* VMoGe₄ (010) surface (#11), 3.4 Å thick film: PBEsol density of states within about 0.2 eV of the Fermi level 1.252 states/eV per atom
* Li₂IrGa (110) surface (#216), 8.4 Å thick film: PBEsol density of states within about 0.2 eV of the Fermi level 0.441 states/eV per atom
* CoCuSi₂ (010) surface (#31), 10.3 Å thick film: PBEsol density of states within about 0.2 eV of the Fermi level 0.437 states/eV per atom
* PtHgSn (110) surface (#216), 4.5 Å thick film: PBEsol density of states within about 0.2 eV of the Fermi level 0.646 states/eV per atom
* α-Ti (P63/mmc), (0001) surface, 20.9 Å film: LDA (VWN) density of states within about 0.2 eV of the Fermi level 1.404 states/eV per atom
* monoclinic trinickel tetraselenide (001) surface, 5.3 Å thick film: r2SCAN density of states within about 0.2 eV of the Fermi level 0.753 states/eV per atom
* PtCu₅ (#164): PBEsol density of states within about 0.2 eV of the Fermi level 0.332 states/eV per atom
* MnFe₃ (112̄0) surface (#187), 4.9 Å thick film: PBEsol (remark: doubtful) density of states within about 0.2 eV of the Fermi level 1.887 states/eV per atom
* 1T-tantalum(IV) sulfide, isolated sheet, 1-layer-thick film: PBE density of states within about 0.2 eV of the Fermi level 0.490 states/eV per atom
* WGeSi (I4mm), (100) surface, 4.9 Å film: PBEsol density of states within about 0.2 eV of the Fermi level 0.482 states/eV per atom
* SrAgNiAs₂ (100) surface (#119), 8.5 Å thick film: PBEsol density of states within about 0.2 eV of the Fermi level 0.510 states/eV per atom
* Ta₃Ge₄Si₂ (#21): r2SCAN density of states within about 0.2 eV of the Fermi level 0.353 states/eV per atom